Compound, System, Method, Remark, H-Si distance at the transition state (a bond that the reaction forms) [Å], N-Si distance at the transition state (a bond that the reaction forms) [Å], N-H distance at the transition state (a bond that the reaction breaks) [Å], Si-Si distance at the transition state (a bond that the reaction breaks) [Å], Lower bound on the transition state's imaginary frequency [cm-1], Zero-point correction to the transition-state energy (relative to the separated reactants) [eV]
"Si(100)-(2×1), with one OH and one H on each dimer, and every OH on the same side of the row", "reaction aniline → NHPh* + H* (by N-H scission, opening one of the surface's Si-Si bonds), 1.18 nm² cell", r2SCAN+rVV10, the saddle covers only part of the step, 2.39, 1.96, 1.03, 3.34, 119, 0.03